Simulation summary

r2SCAN+rVV10 with HSE06 band edges run on rhombohedral YOF(0001)/orthorhombic Y₃TaO₇(110) heterojunction finished: valence-band offset (film minus the substrate) = 0.0527 eV, conduction-band offset (film minus the substrate) = 1.65 eV
r2SCAN+rVV10 with HSE06 band edges run on Fm-3m SrTe(100) on P21/c HfO2(11-1) finished: valence-band offset (film minus the substrate) = 2.98 eV, conduction-band offset (film minus the substrate) = -0.489 eV
r2SCAN+rVV10 with HSE06 band edges run on F-43m AlSb(110) on F-43m LuNiSb(110) finished: valence-band offset (film minus the substrate) = -1.02 eV, conduction-band offset (film minus the substrate) = 0.192 eV
r2SCAN+rVV10 with HSE06 band edges run on chalcopyrite AgGaTe₂(101)/cubic CdTe(110) heterojunction finished: valence-band offset (film minus the substrate) = 0.259 eV, conduction-band offset (film minus the substrate) = 0.0263 eV
r2SCAN+rVV10 with HSE06 band edges run on C2/c SrGeO3(10-1) on F-43m BeS(100) finished: valence-band offset (film minus the substrate) = -1.31 eV, conduction-band offset (film minus the substrate) = -0.119 eV
r2SCAN+rVV10 with HSE06 band edges run on orthorhombic Zn₂SnO₄(010) [spinel (110)]/monoclinic As₂Se₃(010) heterojunction finished: valence-band offset (film minus the substrate) = -1.62 eV, conduction-band offset (film minus the substrate) = -0.767 eV
r2SCAN+rVV10 with HSE06 band edges run on cubic InSb(100)/NaCl-type NaI(100) heterojunction finished: valence-band offset (film minus the substrate) = 2.61 eV, conduction-band offset (film minus the substrate) = -1.77 eV
r2SCAN+rVV10 with HSE06 band edges run on cubic NaCl(100)/rhombohedral La₄Ti₃O₁₂(101̄4) heterojunction finished: valence-band offset (film minus the substrate) = -1.29 eV, conduction-band offset (film minus the substrate) = 0.903 eV